Eu3AsN (Pm-3m, #221) by r2SCAN => formation energy -1.2 eV per atom
ScAgTl2I6 (Fm-3m, #225) by r2SCAN => formation energy -0.9 eV per atom
FeK2O3 (Cmcm, #63) by r2SCAN => formation energy -1.6 eV per atom
BaGe2S5 (C2, #5) by r2SCAN+rVV10 => formation energy -1.0 eV per atom
AuCl (P21/m) by r2SCAN+D4 => formation energy -0.3 eV per atom [expt.: AuCl (I41/amd): formation enthalpy = -34.7 kJ/mol, or -0.18 eV/atom (298.15 K)]
Ti6Os2Zn (I4/mmm) by r2SCAN+rVV10 => formation energy -0.4 eV per atom
Lu3O4F (Cmc21) by r2SCAN => formation energy -3.9 eV per atom
Sn2TlBr5 (I4/mcm, #140) by HSE06+D3 => formation energy -0.9 eV per atom
VCsF3 (P63/mmc, #194) by r2SCAN+U => formation energy -3.0 eV per atom
CeTa3PtB4 (Imm2) by PBE => formation energy -0.7 eV per atom
Mo2BrF5 (Cm, #8) by r2SCAN+rVV10 => formation energy -2.3 eV per atom
CsMnFeSe3 (Ama2) by r2SCAN+rVV10 => formation energy -0.9 eV per atom
HfZnO3 (R-3, #148) by r2SCAN => formation energy -2.8 eV per atom
KMgFeH7 (Cmme) by PBE => formation energy -0.2 eV per atom
gray arsenic (R-3m, #166) by PBE => formation energy 0.0 eV per atom [expt.: As (yellow): formation enthalpy = 14.6 kJ/mol (298 K)]
MoCuCl4 (P21/c, #14) by r2SCAN+U+rVV10 => formation energy -1.0 eV per atom
AgBiTe2 (Fd-3m) by r2SCAN => formation energy -0.2 eV per atom
sodium hexafluorocobaltate (Na3CoF6) (P21/c, #14) by r2SCAN+U => formation energy -2.7 eV per atom
Ni6RbO11 (P31m, #157) by r2SCAN+rVV10 => formation energy -1.0 eV per atom
Rh7La4B4 (Cm, #8) by PBE => formation energy -0.6 eV per atom
SnNaC6 (P-3m1, #164) by r2SCAN+rVV10 => formation energy 0.0 eV per atom
Fe2TiSi2 (Pbcm, #57) by r2SCAN => formation energy -0.5 eV per atom
vanadium trifluoride oxide (VOF3) (P21/c, #14) by r2SCAN+rVV10 => formation energy -2.9 eV per atom
Na4SeS (P4/mmm, #123) by r2SCAN => formation energy -1.3 eV per atom